Simulation summary

a-In-Zn-O (cation ratio In:Zn = 1:1), O atom (bonded to 2 In and 2 Zn; 3.57 Å from the defect) at interstitial H (charge -1; as a hydroxyl; nearest metals Zn at 2.5 Å, Zn at 2.5 Å, Zn at 2.6 Å, In at 2.6 Å and In at 2.6 Å); DFT (r2SCAN) (remark: such values missed their lab check; a learned potential made the glass; metals trap two of the electrons, and in HSE06 such forms are almost never as stable as charge +1); nuclear quadrupole coupling constant C_Q of ¹⁷O 3.18 MHz; electric-field-gradient (EFG) asymmetry η 0.21
a-InGaZnO4 model prepared by cooling at 3 K/ps, O atom (bonded to 1 In, 1 Ga and 2 Zn; 3.85 Å from the defect) at interstitial H (charge -1; as H on metal; nearest metals Zn at 1.7 Å, Zn at 1.9 Å, In at 2.2 Å, Ga at 2.7 Å and Ga at 3.1 Å); DFT (r2SCAN) (remark: such values missed their lab check; a learned potential made the glass; usually not the lowest form at this charge; includes a lasting rearrangement of the glass); nuclear quadrupole coupling constant C_Q of ¹⁷O 2.57 MHz; electric-field-gradient (EFG) asymmetry η 0.51